At the r2SCAN+rVV10 level, monoclinic HfTe3(001) grown on monoclinic As2Te3(201) (remark: this method failed a lab check: work of separation) shows an ideal work of separation of 0.240 J m-2. According to r2SCAN+rVV10, cubic CaF2(111) grown on cubic GaAs(111)A, coincidence cell 3 has an ideal work of separation of 0.744 J m-2, a shortest distance across the interface of 2.11 Å and a dipole-induced potential shift at the interface of -1.05 eV.